orthorhombic BiAs3Se2Te4 [Imm2] was studied in PET-OMAD-S (machine-learned potential), where its formation enthalpy equals 0.00 eV atom⁻¹.